Computed values

According to HSE06 ΔSCF on r2SCAN geometries, the v_C-S_C complex in 4H-CSi (4H polytype, charge 0, on the C site with 4 Si at 1.88 to 1.90 Å, atom: Si with 2 C at 2.20 to 2.21 Å, 3 Si at 2.28 to 2.45 Å and 1 S at 2.45 Å, 2.4 Å from the defect) (remark: such values missed their lab check; the frozen core may make Si's shifts 10 to 20% too large) has a core-level Si 2p binding-energy shift (relative to the same site in the perfect crystal) of -0.82 eV and a core-level Si 2p binding-energy shift (relative to the mean over Si's sites in the perfect crystal) of -0.84 eV.